SiO2 in a low-density amorphous state, one Xe atom, bottleneck of one cell, ring = 10 Si + 10 O, d(bottleneck center–nearest atom) = 2.04 Å in the unperturbed host, guest–host d_min = 2.93 Å for Xe···O by r2SCAN+rVV10 (remark: not checked against measurements; the glass is a bond-switching model) → barrier to permeation (highest point of the easiest path through the glass, relative to the free gas) 1.60 eV, barrier to diffusion (highest point of the easiest path through the glass, relative to the lowest site) 1.92 eV, zero-point correction to the barrier to permeation 0.01 eV
Si27C18O45H54 supercell representing low-k OSG (SiCOH) with 2 terminal methyls per 3 Si, one CH4 molecule, diffusion bottleneck in a single cell, its center 1.69 Å from the closest atom of the guest-free glass, closest contact d(H···H) = 2.03 Å by r2SCAN+rVV10 (remark: not checked against measurements; the glass is a bond-switching model) → barrier to permeation (highest point of the easiest path through the glass, relative to the free gas) 0.61 eV, barrier to diffusion (highest point of the easiest path through the glass, relative to the lowest site) 0.82 eV, zero-point correction to the barrier to permeation 0.08 eV